We ran ωB97M-V/SMD//B3LYP-D4 with no outer waters on [FeF₂(OH)(H₂O)₃] dissolved in water (distorted octahedral, sextet) and found that its lowest Wiberg bond order from Fe to F is 0.39, its highest Wiberg bond order from Fe to F is 0.40, its Wiberg bond order from Fe to hydroxide is 0.55, its lowest Wiberg bond order from Fe to water is 0.14 and its highest Wiberg bond order from Fe to water is 0.15.